Simulation summary

Calculations on Ge in place of Ga at the interface of InAs on GaSb(001) (1.33×10¹⁴ per cm²) with HSE yield an E_rel (Ga site, GaSb interior, main interface site = 0) of 0.02 eV, a relative energy for Ga-site substitution in the fourth GaSb atomic layer (main interface site = 0) of 0.02 eV and an E_rel (Ga site, GaSb atomic layer 2, main interface site = 0) of 0.00 eV.

Calculations on boron occupying germanium or silicon sites at the interface of silicon grown on (001)-oriented Si0.75Ge0.25 (1.66×10¹⁴ per cm²) with r²SCAN (remark: the alloy is an ordered stand-in) yield an energy difference ΔE for Si-site substitution in the first Si atomic layer, measured from the main interface site of 0.04 eV, an energy for Si-site substitution in the second atomic layer of Si with respect to the main interfacial site of 0.04 eV and a ΔE vs. main interface site (Si site, Si interior) of 0.09 eV.

With r²SCAN, we obtain for Si(001)/CoSi2(001) heterointerface of the sevenfold type with Ga atoms occupying Si sites (1.69×10¹⁴ per cm²) (remark: another sort of site lies lower; a nearly equal site gives another shift; the contact is strongly strained; an idealized interface; this method failed its lab check) a ΔE vs. main interface site (Si site, Si interior) of 0.52 eV, an energy at the substitutional site in the seventh Si atomic layer relative to the main interface site of 0.45 eV, an energy at the substitutional site in the third Si atomic layer relative to the main interface site of 0.10 eV, an energy for Si-site substitution in the second atomic layer of Si with respect to the main interfacial site of 0.00 eV, an energy difference ΔE for Si-site substitution in the first Si atomic layer, measured from the main interface site of 0.10 eV and an energy at an interstitial site in the interface with respect to the main interfacial site of -0.39 eV.

With HSE, we obtain for SiO2/Si(001) interface with N substituted for Si, modeled with a dimer (1.69×10¹⁴ per cm²) (remark: another sort of site lies lower; energies inside the oxide are probably several eV too high; a lone dopant may differ; an idealized interface; this method failed its lab check) a ΔE vs. main interface site (Si site, Si interior) of 1.11 eV, an energy for Si-site substitution in the second atomic layer of Si with respect to the main interfacial site of 0.00 eV, an energy at an interstitial site in the interface with respect to the main interfacial site of -0.53 eV and an E_rel (Si site, SiO2 interior, main interface site = 0) of 12.25 eV.

Calculations on Si-for-In substitution at the Au/InP interface, Au(001) on InP(001) (1.43×10¹⁴ per cm²) with r²SCAN (remark: a nearly equal site gives another shift; an idealized interface; this method failed its lab check on Si and Ge) yield an E_rel (In site, InP interior, main interface site = 0) of 0.65 eV, an energy for In-site substitution in the seventh InP atomic plane with respect to the main interfacial site of 0.50 eV, a relative energy ΔE at the substitutional In site in the third atomic layer of InP (main interface site taken as zero) of 0.00 eV and an E(In site, 1st atomic layer of InP) − E(main interface site) of 0.09 eV.

Calculations on Ga_Ge substitutional impurity at the NiGe(010)∥Ge(001) interface (1.55×10¹⁴ per cm²) with HSE (remark: an idealized interface; the same calculation in r2SCAN failed its lab check) yield a ΔE vs. main interface site (Ge site, Ge interior) of 0.80 eV, an energy at the substitutional site in the third Ge atomic layer relative to the main interface site of 0.52 eV, an E_rel (Ge site, NiGe atomic layer 2, main interface site = 0) of 0.00 eV, a relative energy ΔE at the substitutional Ge site in the third atomic layer of NiGe (main interface site taken as zero) of 0.00 eV and an E_rel (Ge site, NiGe interior, main interface site = 0) of 0.14 eV.

With r²SCAN, we obtain for substitutional Tl on Ge or Si sites at the Ge/Si(110) interface (1.59×10¹⁴ per cm²) a ΔE vs. main interface site (Si site, Si interior) of 0.31 eV, an energy on the substitutional site in the fifth atomic layer of Si relative to the main interface site of 0.30 eV, an energy at the substitutional site in the third Si atomic layer relative to the main interface site of 0.26 eV, an energy for Si-site substitution in the second atomic layer of Si with respect to the main interfacial site of 0.25 eV, an energy difference ΔE for Si-site substitution in the first Si atomic layer, measured from the main interface site of 0.17 eV and an energy difference ΔE for Ge-site substitution in the first Ge atomic layer, measured from the main interface site of 0.05 eV.

Calculations on H in an interstitial site at the interface between TiGe2(010) and the Ge(001) substrate (1.24×10¹⁴ per cm²) with HSE (remark: another sort of site lies lower; the contact is strongly strained; an idealized interface; the same calculation in r2SCAN failed its lab check) yield a ΔE (main interface site → interstitial site in Ge interior) of 1.71 eV, an E(Ge site, 1st atomic layer of TiGe2) − E(main interface site) of -0.28 eV, an energy at an interstitial site in the interface with respect to the main interfacial site of 0.00 eV and an energy of an interstitial in TiGe2 away from the interface, relative to the main interface site of 0.41 eV.

Calculations on interstitial copper at the interface of germanium grown on (001)-oriented silicon (1.69×10¹⁴ per cm²) with r²SCAN (remark: another sort of site lies lower) yield a ΔE (main interface site → interstitial site in Si interior) of -0.03 eV, an energy at an interstitial site in the interface with respect to the main interfacial site of 0.00 eV, an energy for Ge-site substitution in the second atomic layer of Ge with respect to the main interfacial site of -0.39 eV, a ΔE (main interface site → interstitial site in Ge interior) of 0.54 eV and a ΔE vs. main interface site (Ge site, Ge interior) of -0.54 eV.

Calculations on substitutional Co on the Ni site at the NiSi2(111)/Si(111) interface, type B orientation (1.95×10¹⁴ per cm²) with HSE (remark: an idealized interface; the same calculation in r2SCAN failed its lab check) yield an E_rel (Ni site, NiSi2 atomic layer 2, main interface site = 0) of 0.00 eV and an E_rel (Ni site, NiSi2 interior, main interface site = 0) of -0.89 eV.

Calculations on C_Si substitutional impurity at the NiSi2(111)∥Si(111) interface, type-A orientation (1.95×10¹⁴ per cm²) with HSE (remark: another sort of site lies lower; a lone dopant may differ; an idealized interface; the same calculation in r2SCAN failed its lab check) yield a ΔE vs. main interface site (Si site, Si interior) of 0.11 eV, an energy at the substitutional site in the third Si atomic layer relative to the main interface site of 0.11 eV, an energy for Si-site substitution in the second atomic layer of Si with respect to the main interfacial site of 0.00 eV, an energy difference ΔE for Si-site substitution in the first Si atomic layer, measured from the main interface site of 0.07 eV and an E_rel (Si site, NiSi2 interior, main interface site = 0) of 2.28 eV.

With r²SCAN, we obtain for the Be-on-Al or Be-on-In substitutional defect at the interface of In0.5Al0.5As on (001) InP (1.43×10¹⁴ per cm²) an E_rel (Al site, In0.5Al0.5As interior, main interface site = 0) of 0.03 eV.

Calculations on interstitial oxygen at the interface between C49-TiSi2(021) and Si(110) (1.19×10¹⁴ per cm²) with HSE (remark: another sort of site lies lower; the contact is strongly strained; an idealized interface; the same calculation in r2SCAN failed its lab check) yield a ΔE (main interface site → interstitial site in Si interior) of 1.53 eV, an energy at an interstitial site in the interface with respect to the main interfacial site of 0.00 eV and an interstitial impurity energy in bulk C49-TiSi2 relative to the main interface site of 3.41 eV.

Calculations on Sb_Si substitutional impurity at the Y3Si5(0001)∥Si(111) interface (1.3×10¹⁴ per cm²) with r²SCAN (remark: a lone dopant may differ; an idealized interface; this method failed its lab check) yield a ΔE vs. main interface site (Si site, Si interior) of 0.72 eV, an energy for Si-site substitution in the sixth atomic plane of Si with respect to the main interfacial site of 0.70 eV, an energy at the substitutional site in the third Si atomic layer relative to the main interface site of 0.69 eV, an energy for Si-site substitution in the second atomic layer of Si with respect to the main interfacial site of 0.52 eV, an energy at an interstitial site in the interface with respect to the main interfacial site of 0.24 eV and an energy difference ΔE for Si-site substitution in the first Si atomic layer, measured from the main interface site of 0.00 eV.

With HSE, we obtain for the Zn-on-Ga or Zn-on-In substitutional defect at the interface of In0.25Ga0.75N on (0001) GaN (2.85×10¹⁴ per cm²) an E_rel (Ga site, GaN interior, main interface site = 0) of 0.13 eV, an E(Ga site, 1st atomic layer of GaN) − E(main interface site) of 0.06 eV, an E_rel (Ga site, In0.25Ga0.75N atomic layer 2, main interface site = 0) of 0.00 eV and an E_rel (Ga site, In0.25Ga0.75N interior, main interface site = 0) of -0.03 eV.

Calculations on Te in place of Si at the interface of TiSi(001) on Si(111) (1.95×10¹⁴ per cm²) with r²SCAN (remark: the contact is strongly strained; a lone dopant may differ; an idealized interface; this method failed its lab check) yield an E_rel (Si site, TiSi interior, main interface site = 0) of 1.17 eV.

With r²SCAN, we obtain for P in place of Si at the interface of SiO2 on Si(001), abrupt model (1.69×10¹⁴ per cm²) (remark: energies inside the oxide are probably several eV too high; an idealized interface; this method failed its lab check) an E_rel (Si site, SiO2 interior, main interface site = 0) of 4.79 eV.

Calculations on N in place of As at the interface of Al(001) on GaAs(001), ending in As (1.56×10¹⁴ per cm²) with r²SCAN (remark: an idealized interface; this method failed its lab check on Si and Ge) yield an E_rel (As site, GaAs interior, main interface site = 0) of 0.76 eV, an energy for As-site substitution in the seventh GaAs atomic plane with respect to the main interfacial site of 0.75 eV, a relative energy ΔE at the substitutional As site in the third atomic layer of GaAs (main interface site taken as zero) of 0.68 eV and an E(As site, 1st atomic layer of GaAs) − E(main interface site) of 0.00 eV.

Calculations on MoSi2(110) film on Si(001) substrate, Pt on the Mo site at the interface (1.12×10¹⁴ per cm²) with HSE (remark: another sort of site lies lower; an idealized interface; the same calculation in r2SCAN failed its lab check) yield an energy difference ΔE for Si-site substitution in the first Si atomic layer, measured from the main interface site of -0.53 eV, an E_rel (Mo site, MoSi2 atomic layer 2, main interface site = 0) of 0.00 eV and an E_rel (Mo site, MoSi2 interior, main interface site = 0) of 2.00 eV.

Calculations on substitutional P on Ge or Si sites at the Ge/Si(001) interface (1.69×10¹⁴ per cm²) with r²SCAN yield a ΔE vs. main interface site (Ge site, Ge interior) of 0.31 eV.

With HSE, we obtain for SiO2/Si(001):K_i, graded interface (1.69×10¹⁴ per cm²) (remark: energies inside the insulator are largely the cost of charging the slab; a lone dopant may differ; an idealized interface; this method failed its lab check) a ΔE (main interface site → interstitial site in Si interior) of 5.51 eV and an energy at an interstitial site in the interface with respect to the main interfacial site of 0.00 eV.

With HSE, we obtain for Cl as an interstitial at the interface of MoSi2(001) on Si(110) (1.59×10¹⁴ per cm²) (remark: another sort of site lies lower; the contact is strongly strained; a lone dopant may differ; an idealized interface; the same calculation in r2SCAN failed its lab check) a ΔE (main interface site → interstitial site in Si interior) of 2.19 eV, an energy at an interstitial site in the interface with respect to the main interfacial site of 0.00 eV and an energy of an interstitial in MoSi2 away from the interface, relative to the main interface site of 6.98 eV.

Calculations on As substituting for Ge or Si at the Si0.5Ge0.5/Si(111) heterointerface (1.95×10¹⁴ per cm²) with r²SCAN (remark: the alloy is an ordered stand-in) yield a ΔE vs. main interface site (Si site, Si interior) of -0.01 eV, an energy for Si-site substitution in the sixth atomic plane of Si with respect to the main interfacial site of 0.00 eV, an energy at the substitutional site in the third Si atomic layer relative to the main interface site of 0.00 eV, an energy for Si-site substitution in the second atomic layer of Si with respect to the main interfacial site of 0.02 eV, an energy difference ΔE for Si-site substitution in the first Si atomic layer, measured from the main interface site of 0.04 eV and an E_rel (Si site, Si0.5Ge0.5 interior, main interface site = 0) of 0.15 eV.

With HSE, we obtain for Pb substituting for Ge or Si at the Si0.75Ge0.25/Si(110) heterointerface (1.19×10¹⁴ per cm²) (remark: the alloy is an ordered stand-in) a ΔE vs. main interface site (Si site, Si interior) of 0.02 eV, an energy for Si-site substitution in the second atomic layer of Si with respect to the main interfacial site of 0.01 eV, an energy difference ΔE for Si-site substitution in the first Si atomic layer, measured from the main interface site of 0.00 eV and an E_rel (Si site, Si0.75Ge0.25 interior, main interface site = 0) of 0.03 eV.